DFT results

monoclinic CoTeY₃ (110) (P2₁/m) (10.4 Å film) was studied in hybrid DFT (HSE06) (remark: doubtful: it includes the strain energy of another functional's geometry), where its surface energy equals 1.10 J/m2.
Within DFT (r2SCAN), rhombohedral Al₂IrLa (112̄0) (R3m) (4.4 Å film) is found to have a surface energy of 1.35 J/m2.
Within HSE12, tetragonal BiO₂Sc₂ (101) (I4/mmm) (10.5 Å film) (remark: doubtful: it includes the strain energy of another functional's geometry) is found to have a surface energy of 0.95 J/m2.
Within PET-OMat-S (machine-learned potential), the (11-20) surface of BaPdAg2 (R-3m) (9.3 Å film) is found to have a surface energy of 0.63 J/m2.
tetragonal Ir₂PdSi₂ (100) (P4/mbm) (10.5 Å film) was studied in BLYP (remark: doubtful: it includes the strain energy of another functional's geometry), where its surface energy equals 1.49 J/m2.
Within DFT-PBEsol, the (10-10) surface of KPbBi (P63mc) (12.1 Å film) is found to have a surface energy of 0.52 J/m2.
Within hybrid DFT (HSE06), tetragonal CuGe₂IrLa (100) (I4̄m2) (4.2 Å film) (remark: doubtful: it includes the strain energy of another functional's geometry) is found to have a surface energy of 1.12 J/m2.
tetragonal MoTaW₂ (110) (P4mm) (9.0 Å film) was studied in DFT (r2SCAN), where its surface energy equals 3.25 J/m2.
Within DFT (LDA), monoclinic AsGa₃P₂ (010) (Cc) (5.8 Å film) (remark: doubtful: it includes the strain energy of another functional's geometry) is found to have a surface energy of 0.94 J/m2.
Within DFT (r2SCAN), tetragonal Co₂Ti₃W (110) (P4/mmm) (8.6 Å film) is found to have a surface energy of 2.37 J/m2.
cubic AlAu₂ (110) (Fm3̄m) (17.0 Å film) was studied in DFT (r2SCAN), where its surface energy equals 0.93 J/m2.
The (110) surface of LaPSe (Pnma) (10.3 Å film) was studied in DFT-PBEsol, where its surface energy equals 0.79 J/m2.